{"formula": "tetragonal Zr2Cd3", "sg": "I4/mmm", "xc": "DFT (r2SCAN)", "remark": "the magnetic order is undecided", "largest site-resolved magnetic moment [μ_B]": 0.51, "magnetic polarization J [T]": 0.16, "absolute spin polarisation at the Fermi level [%]": 20, "ferromagnetic stabilization energy relative to the lowest competing magnetic order [meV per magnetic atom]": 1}
{"formula": "Hf2TaC3", "sg": "Immm", "xc": "DFT (r2SCAN)", "V/N [Å³/atom]": 12.0}
{"formula": "(11-1) monoclinic Ba8Ga3 surface", "sg": "C2/m", "xc": "r2SCAN+rVV10", "E_vac − EF [eV]": 2.17}
{"formula": "rhombohedral Sc4Ti9C11", "sg": "R-3m", "case": "H interstitial defect", "xc": "DFT (r2SCAN)", "binding energy (BE) of one additional H atom [eV]": 1.21, "V(host + one H atom) − V(host) [Å^3]": -3.0, "Δμ_tot of the cell upon incorporation of a single H atom [μ_B]": 1.2}
{"formula": "tetragonal MoIr5Pt3", "sg": "P4_2/mcm", "xc": "DFT (r2SCAN)", "shear elastic modulus [GPa]": 167, "Young's modulus of elasticity [GPa]": 427}
{"formula": "monoclinic Hf2AsN2", "sg": "C2/m", "xc": "HSEsol", "formation enthalpy [eV atom⁻¹]": -1.50}
{"formula": "Rb3GdSc2O6", "sg": "P6322", "xc": "DFT (r2SCAN)", "formation enthalpy [eV atom⁻¹]": -2.89}
{"formula": "tetragonal Rb2AgTaO4", "sg": "P4/mmm", "xc": "hybrid DFT (HSE06)", "calculated electronic band gap [eV]": 3.53}